First-principles data

Q: What does DFT (r2SCAN) give for the 10 non-hydroxyl O atoms (those within 4 Å of the defect) at interstitial H (charge -1; as a hydroxyl; nearest metals Zn at 2.6 Å, Zn at 2.6 Å, In at 2.6 Å, In at 2.8 Å and In at 2.8 Å) in amorphous In-Ga-Zn-O (In:Ga:Zn = 2:1:3) (remark: not checked against measurements; a learned potential made the glass; it may ionize in a larger cell; metals trap two of the electrons, and in HSE06 such forms are almost never as stable as charge +1; includes a lasting rearrangement of the glass; without the cell's charged background, about 0.2 eV higher per unit of positive charge)?
A: The average initial-state O 1s BE shift vs. the same atoms in the defect-free cell is 0.04 eV.